We ran PBE on NTiZr (Cmmm) and found that its density of states within about 0.2 eV of the Fermi level is 0.543 states/eV per atom, its shear modulus (Hill average) is 104.5 GPa and its Young's modulus (Hill average) is 264.1 GPa.
When a (111) film of Mo (about 10 Å thick, with Nb for the outermost Mo) is calculated with PBEsol, the density of states within about 0.2 eV of the Fermi level is 1.016 states/eV per atom.
When the CoNiPd (112̄0) surface (P3m1) (3.9 Å film) is calculated with r2SCAN, the density of states within about 0.2 eV of the Fermi level is 0.913 states/eV per atom, the spin polarisation near the Fermi level is -66.93 % and the largest spin moment on one atom is 2.180 μB.
When the ReSb₄ (010) surface (P1̄) (19.4 Å film) is calculated with PBEsol, the density of states within about 0.2 eV of the Fermi level is 0.453 states/eV per atom.
We ran rVV10 on a (111) film of Cr (about 11 Å thick, with Mn for the outermost Cr) and found that its density of states within about 0.2 eV of the Fermi level is 0.850 states/eV per atom.
When the (110) surface of bcc Fe (Im-3m) (9.8 Å film) is calculated with PBE, the density of states within about 0.2 eV of the Fermi level is 1.126 states/eV per atom, the spin polarisation near the Fermi level is 21.88 % and the largest spin moment on one atom is 2.439 μB.
We ran PBEsol on a (0001) film of Y (about 11 Å thick) and found that its density of states within about 0.2 eV of the Fermi level is 2.450 states/eV per atom.
When a sheet of NbSe₂ (P6₃/mmc) (1 layer) is calculated with r2SCAN+D3(BJ)-ATM, the density of states within about 0.2 eV of the Fermi level is 0.885 states/eV per atom.
We ran PBE+rVV10L on PdSi₂Ti (Pmn2₁) and found that its density of states within about 0.2 eV of the Fermi level is 0.410 states/eV per atom.
When the gamma-CuTi (100) surface (P4/nmm) (9.4 Å film) is calculated with SCAN, the density of states within about 0.2 eV of the Fermi level is 0.785 states/eV per atom.
When a sheet of MoTe₂ (P2₁/m) (2 layers) is calculated with LDA, the density of states within about 0.2 eV of the Fermi level is 0.268 states/eV per atom.
We ran PBEsol on the (0001) surface of Mn3Fe4 (R-3m) (11.2 Å film) (remark: doubtful) and found that its density of states within about 0.2 eV of the Fermi level is 1.131 states/eV per atom, its spin polarisation near the Fermi level is 23.66 % and its largest spin moment on one atom is 2.609 μB.
We ran PBE on CuPt-type AsGa₂Sb (remark: doubtful) and found that its density of states within about 0.2 eV of the Fermi level is 0.023 states/eV per atom.
When the CaMnSi (100) surface (P4/nmm) (9.8 Å film) is calculated with PBE, the density of states within about 0.2 eV of the Fermi level is 0.780 states/eV per atom, the spin polarisation near the Fermi level is -17.82 % and the largest spin moment on one atom is 2.529 μB.
When a (010) film of TiRe (about 9 Å thick ({110} on the underlying cubic axes), with Al for the outermost Ti) is calculated with RPBE, the density of states within about 0.2 eV of the Fermi level is 0.787 states/eV per atom.
We ran PBEsol on the CN₂Ta₃ (010) surface (Amm2) (13.7 Å film) and found that its density of states within about 0.2 eV of the Fermi level is 0.379 states/eV per atom.
When the C₂NbTi (112̄0) surface (R3̄m) (6.2 Å film) is calculated with r2SCAN, the density of states within about 0.2 eV of the Fermi level is 0.520 states/eV per atom.
We ran r2SCAN on the FeB-type SiTi (001) surface (Pnma) (12.4 Å film) and found that its density of states within about 0.2 eV of the Fermi level is 0.727 states/eV per atom.
We ran PBE on the Be₂CoMn (110) surface (Fm3̄m) (3.7 Å film) and found that its density of states within about 0.2 eV of the Fermi level is 0.615 states/eV per atom, its spin polarisation near the Fermi level is -32.20 % and its largest spin moment on one atom is 3.190 μB.
When the (110) surface of Fe2CuNi (P4/mmm) (3.6 Å film) is calculated with PBE, the density of states within about 0.2 eV of the Fermi level is 0.945 states/eV per atom, the spin polarisation near the Fermi level is -69.85 % and the largest spin moment on one atom is 2.826 μB.
We ran PBE+D3(BJ) on a sheet of In2Al2Se3Te3 (Pm) (2 layers) and found that its density of states within about 0.2 eV of the Fermi level is 0.091 states/eV per atom.
When the CdLa₂Rh₂ (100) surface (P4/mbm) (7.6 Å film) is calculated with PBEsol, the density of states within about 0.2 eV of the Fermi level is 0.611 states/eV per atom.
We ran LDA (VWN) on the (110) surface of CdIn (P4/nmm) (8.9 Å film) and found that its density of states within about 0.2 eV of the Fermi level is 0.421 states/eV per atom.
We ran PBEsol on the CsCl-type CuY (110) surface (14.5 Å film) and found that its density of states within about 0.2 eV of the Fermi level is 0.750 states/eV per atom.